Computed values

H⁻ + InH(OH2)⁺ ion-pair channel of gas-phase InH2(OH2) under electron impact
functional: B2GP-PLYP-D3(BJ)//ωB97X-D3(BJ)
remark: not checked against measurements
thermochemical threshold energy at 0 K: 8.05 eV

gas-phase dissociative electron attachment e⁻ + SiEt(NMe2)3 → Si(NMe2)3⁻ + C2H5
functional: ωB97M-V//ωB97X-D3(BJ)
remark: not checked against measurements
thermochemical threshold energy at 0 K: 2.71 eV

gas-phase dissociative ionization e⁻ + Al(MeCp)Me → AlMe⁺ + MeCp + 2 e⁻
functional: PBE0-D3(BJ)//ωB97X-D3(BJ)
remark: not checked against measurements
thermochemical threshold energy at 0 K: 9.71 eV

gas-phase dissociative electron attachment e⁻ + Mo(EtCp)2H → Mo(EtCp)H + EtCp⁻
functional: r2SCAN-D4//ωB97X-D3(BJ)
remark: not checked against measurements; a ground state's spin is unsure
thermochemical threshold energy at 0 K: 3.23 eV

electron-impact cracking of WHF gas to WH⁺ + F + 2e⁻
functional: B2GP-PLYP-D3(BJ)//ωB97X-D3(BJ)
remark: not checked against measurements
thermochemical threshold energy at 0 K: 13.59 eV

gas-phase electron-impact dissociative ionization IrCl(CO) + e⁻ → CO⁺ + IrCl + 2e⁻
functional: PBE0-D3(BJ)//ωB97X-D3(BJ)
remark: not checked against measurements
thermochemical threshold energy at 0 K: 16.81 eV

gas-phase dissociative electron attachment e⁻ + MoCpCl2 → MoCl2 + Cp⁻
functional: r2SCAN-D4//ωB97X-D3(BJ)
remark: not checked against measurements
thermochemical threshold energy at 0 K: 1.98 eV

the gas-phase dissociative ionization e⁻ + GeCl3(NSi2H6) → GeCl3⁺ + NSi2H6 + 2 e⁻
functional: PBE0-D3(BJ)//ωB97X-D3(BJ)
remark: not checked against measurements
thermochemical threshold energy at 0 K: 12.21 eV

gas-phase ion-pair formation e⁻ + CoCp(CO)(NH3) → CoCp(CO)⁻ + NH3⁺ + e⁻
functional: r2SCAN-D4//ωB97X-D3(BJ)
remark: not checked against measurements; a ground state's spin is unsure
thermochemical threshold energy at 0 K: 9.40 eV

gas-phase dissociative electron attachment e⁻ + WCl5(NHMe) → WCl4(NHMe)⁻ + Cl
functional: r2SCAN-D4//ωB97X-D3(BJ)
remark: not checked against measurements
thermochemical threshold energy at 0 K: -0.32 eV

gas-phase electron-impact dissociative ionization HfCl(OH)2 + e⁻ → OH⁺ + HfCl(OH) + 2e⁻
functional: ωB97M-V//ωB97X-D3(BJ)
remark: not checked against measurements; the spin-orbit correction may lower a closed shell slightly too much
thermochemical threshold energy at 0 K: 18.42 eV

the gas-phase dissociative electron attachment e⁻ + GaH2(OSiMe3) → GaH(OSiMe3)⁻ + H
functional: B2GP-PLYP-D3(BJ)//ωB97X-D3(BJ)
remark: not checked against measurements
thermochemical threshold energy at 0 K: 1.65 eV

gas-phase dissociative ionization e⁻ + MgCl(OiPr) → Mg(OiPr)⁺ (rearranged) + Cl + 2 e⁻
functional: r2SCAN-D4//ωB97X-D3(BJ)
remark: not checked against measurements
thermochemical threshold energy at 0 K: 11.85 eV

electron-impact cracking of WO2I2 gas to WOI2⁺ + O + 2e⁻
functional: CCSD(T)//ωB97X-D3(BJ)
remark: not checked against measurements; some of this molecule's thresholds have a large triples correction
thermochemical threshold energy at 0 K: 15.16 eV

gas-phase dissociative ionization e⁻ + TaCl2(NMe2) → TaCl(NMe2) + Cl⁺ + 2 e⁻
functional: CCSD(T)//ωB97X-D3(BJ)
remark: not checked against measurements; a ground state's spin is unsure
thermochemical threshold energy at 0 K: 17.71 eV

gas-phase dissociative ionization e⁻ + Ru(chd)(CO)2 → Ru(CO)2 + chd⁺ + 2 e⁻, chd: 1,3-cyclohexadiene
functional: B2GP-PLYP-D3(BJ)//ωB97X-D3(BJ)
remark: not checked against measurements
thermochemical threshold energy at 0 K: 10.92 eV

gas-phase electron-impact dissociative ionization e + CuCl(CO) → CuCl⁺ + CO + 2e
functional: CCSD(T)//ωB97X-D3(BJ)
remark: not checked against measurements
thermochemical threshold energy at 0 K: 12.03 eV

the gas-phase ion-pair formation e⁻ + ZnMe(O2CH) → ZnMe⁺ + O2CH⁻ + e⁻
functional: PBE0-D3(BJ)//ωB97X-D3(BJ)
remark: not checked against measurements
thermochemical threshold energy at 0 K: 8.39 eV

the gas-phase dissociative ionization e⁻ + Htriaz → (CH3)2CHNHNNC(CH3)2⁺ + H + 2 e⁻, parent molecule: 1,3-diisopropyltriazene
functional: PBE0-D3(BJ)//ωB97X-D3(BJ)
thermochemical threshold energy at 0 K: 9.15 eV

gas-phase dissociative ionization e⁻ + AlMe2(vinyl) → AlMe(vinyl) + CH3⁺ + 2 e⁻
functional: ωB97M-V//ωB97X-D3(BJ)
remark: not checked against measurements
thermochemical threshold energy at 0 K: 13.40 eV

gas-phase dissociative ionization e⁻ + SiCl2(NMe2) → SiCl2 + NMe2⁺ + 2 e⁻
functional: B2GP-PLYP-D3(BJ)//ωB97X-D3(BJ)
remark: not checked against measurements; a ground state's spin is unsure; the ion is taken intact, though it has a lower isomer
thermochemical threshold energy at 0 K: 11.15 eV

dissociative electron ionisation of an isolated IrI(CO) molecule giving neutral Ir(CO), I⁺ and 2 outgoing electrons
functional: r2SCAN-D4//ωB97X-D3(BJ)
remark: not checked against measurements; includes a large, rough spin-orbit shift; a ground state's spin is unsure
thermochemical threshold energy at 0 K: 12.83 eV

gas-phase ion-pair formation e⁻ + Si(vinyl)4 → Si(vinyl)3⁺ + C2H3⁻ + e⁻
functional: CCSD(T)//ωB97X-D3(BJ)
remark: not checked against measurements
thermochemical threshold energy at 0 K: 9.53 eV

the gas-phase dissociative ionization e⁻ + SnH(NH2)2 → SnH(NH2) + NH2⁺ + 2 e⁻
functional: CCSD(T)//ωB97X-D3(BJ)
remark: not checked against measurements
thermochemical threshold energy at 0 K: 12.66 eV